{"compound": "InAl₅N₆", "space_group": "Cm", "method": "MACE-MPA-0 (machine-learned potential)", "volume [Å³ per atom]": 11}
{"compound": "ReSeTe", "system": "sheet, on the lattice of WSeTe", "method": "DFT-PBEsol", "mean distance to the nearest neighbour [Å]": 2.569, "height between the outermost atoms [Å]": 3.461, "mean distance from the Re site to its 6 nearest neighbours [Å]": 2.611}
{"compound": "Mg₂Ni₂Nb₂O₉", "space_group": "P3̄c1", "method": "PBE+U", "formation energy [eV per atom]": -2.6}
{"compound": "MoS", "space_group": "P6₃/mmc", "method": "MS2", "remark": "doubtful: it includes the strain energy of another functional's geometry", "formation energy [eV per atom]": -0.1}